{"formula": "C8H10I2", "sg": "C2/c, No. 15", "xc": "r²SCAN+rVV10", "average net Bader charge per C atom [e]": -0.06, "average net Bader charge per H atom [e]": 0.03, "average net Bader charge per I atom [e]": 0.09}
{"formula": "Sr8Ag3Au2", "sg": "Cmmm", "xc": "DFT (r2SCAN)", "450 nm reflectance [%]": 49, "550 nm reflectance [%]": 61, "633 nm reflectance [%]": 71, "650 nm reflectance [%]": 70}
{"formula": "Y3Ni4In2", "sg": "C2/m, No. 12", "xc": "DFT (r2SCAN)", "450 nm reflectance [%]": 51, "550 nm reflectance [%]": 54, "633 nm reflectance [%]": 55, "650 nm reflectance [%]": 55}
{"formula": "ScRuPtAl", "sg": "F-43m, No. 216", "xc": "DFT (r2SCAN)", "remark": "metallic, and in good metals electrons carry most of the heat", "Pugh ratio (K/G)": 1.84, "longitudinal sound velocity [km/s]": 5.65, "vt [km/s]": 3.18, "average sound speed v_avg [km/s]": 3.53, "ΘD [K]": 426, "minimum phonon thermal conductivity [W/(m K)]": 1.1}
{"formula": "La2Ir4InGa3", "sg": "P-4m2, No. 115", "xc": "DFT (r2SCAN)", "electric field gradient Vzz at La [×10²¹ V/m²]": 2.85, "quadrupole asymmetry parameter for lanthanum": 0.21, "magnitude of CQ(La) [MHz]": 14.2, "highest La NQR frequency [MHz]": 3.03, "electric field gradient Vzz at In [×10²¹ V/m²]": -3.21, "quadrupole asymmetry parameter for indium": 0.00}
{"formula": "Sr4Sn5Ge2", "sg": "P2/m, No. 10", "xc": "DFT (r2SCAN)", "Ge–Ge nearest-neighbor distance [Å]": 2.51, "nearest-neighbour bond length d(Sn–Ge) [Å]": 2.74, "Sn–Sn nearest-neighbor distance [Å]": 2.96, "nearest-neighbour bond length d(Sr–Ge) [Å]": 3.39}
{"formula": "Ba3PtAg2", "sg": "P2/m, No. 10", "xc": "DFT (r2SCAN)", "450 nm reflectance [%]": 31, "550 nm reflectance [%]": 35, "633 nm reflectance [%]": 43, "650 nm reflectance [%]": 45}
{"formula": "K6AlBi3", "sg": "P21/m, No. 11", "xc": "r²SCAN+rVV10", "K 3p orbital occupancy per atom": 6.0, "centroid of the occupied K 3p PDOS (E_VBM = 0) [eV]": -15.19, "Al 3p orbital occupancy per atom": 2.0, "Bi 6s orbital occupancy per atom": 1.7, "centroid of the occupied Bi 6s PDOS (E_VBM = 0) [eV]": -9.98, "Bi 6p orbital occupancy per atom": 4.4}
{"formula": "rhombohedral LiTi2(PO4)3", "xc": "r²SCAN with spin–orbit coupling", "spin-splitting energy ΔE (VB) [meV]": 0.00, "valence-band spin-splitting constant [eV Å]": 0.00, "conduction band spin-splitting energy [meV]": 0.00, "spin-splitting parameter α of the conduction band [eV Å]": 0.00}
{"formula": "CaTi2O5", "sg": "Pmmn", "xc": "DFT (r2SCAN)", "electron band mass [m0]": 1.30}
{"formula": "Pb2Mg(BO3)2", "sg": "C2/m", "xc": "DFT (r2SCAN)", "O 2p orbital occupancy per atom": 5.0, "centroid of the occupied O 2p PDOS (E_VBM = 0) [eV]": -3.00}
{"formula": "Au2InGaTe4", "sg": "I-42m, No. 121", "xc": "hybrid DFT (HSE06)", "theoretical bandgap energy [eV]": 0.00}
{"formula": "Ca4MgGa", "sg": "C2/c, No. 15", "xc": "DFT (r2SCAN)", "nearest-neighbour bond length d(Ca–Ga) [Å]": 3.06, "nearest-neighbour bond length d(Ca–Mg) [Å]": 3.46}
{"formula": "SrCu2O2", "sg": "I41/amd", "xc": "hybrid DFT (HSE06)", "theoretical bandgap energy [eV]": 3.19, "measured": "band gap 3.3 eV (298 K)"}
{"formula": "PdPt7Bi2Sb2", "sg": "I4/mmm, No. 139", "xc": "DFT (r2SCAN)", "ε2^inter(3 eV)": 12, "ε2^inter(5 eV)": 5.7}
{"formula": "V4MoSn", "sg": "P4/mmm, No. 123", "xc": "DFT (r2SCAN)", "unscreened Drude plasma energy [eV]": 2.55, "minimum unscreened plasma energy over polarizations [eV]": 1.46, "lowest plasmon energy [eV]": 20.15, "solar absorptance αs (opaque) [%]": 40, "light transmittance τv of a 10 nm layer [%]": 15, "spectral extent of optical hyperbolicity [eV]": 0.00}
{"formula": "TlSbH2F8", "sg": "C2/m", "xc": "r²SCAN+rVV10", "theoretical bandgap energy [eV]": 4.75}
{"formula": "YRu2", "sg": "Fd-3m, No. 227", "xc": "DFT (r2SCAN)", "atomic volume [Å³/atom]": 17.7}
{"formula": "CsGaO2", "sg": "Pbca, No. 61", "xc": "r²SCAN with spin–orbit coupling", "spin-splitting energy ΔE (VB) [meV]": 0.00, "valence-band spin-splitting constant [eV Å]": 0.00, "conduction band spin-splitting energy [meV]": 0.00, "spin-splitting parameter α of the conduction band [eV Å]": 0.00}
{"formula": "Sr2Pt4Sn3Sb", "sg": "P-4m2, No. 115", "xc": "DFT (r2SCAN)", "Pt 5d orbital occupancy per atom": 9.2, "Pt 5d-band center vs. EF (occupied states) [eV]": -3.49, "Sn 5s orbital occupancy per atom": 1.5, "Sn 5s-band center vs. EF (occupied states) [eV]": -7.79, "Sn 5p orbital occupancy per atom": 2.9, "Sn 5p-band center vs. EF (occupied states) [eV]": -3.39}
{"formula": "Ba6Bi2Te3O18", "sg": "Immm", "xc": "DFT (r2SCAN)", "me* along a [m0]": 0.38, "electron effective mass along b [m0]": 0.62, "electron effective mass along c [m0]": 0.77}
{"formula": "NaCu2ZrCl8", "sg": "P-1, No. 2", "xc": "r²SCAN+rVV10", "m* of holes at 7° from the a-axis [m0]": 4.1, "effective mass of holes at 16° to the b-axis [m0]": 11, "hole effective mass mh* at 15° from the (001) normal [m0]": 19}
{"formula": "Ba3Sc2Bi4", "sg": "C2/m, No. 12", "xc": "r²SCAN+rVV10", "λ_dip (reflectance) [nm]": 480, "dip reflectance [%]": 33}
{"formula": "Mn2Co2NiIrAl2", "sg": "P-4m2, No. 115", "xc": "DFT (r2SCAN)", "Ir 5d orbital occupancy per atom": 8.2, "Ir 5d-band center vs. EF (occupied states) [eV]": -3.31, "Al 3p orbital occupancy per atom": 2.6, "Al 3p-band center vs. EF (occupied states) [eV]": -3.76}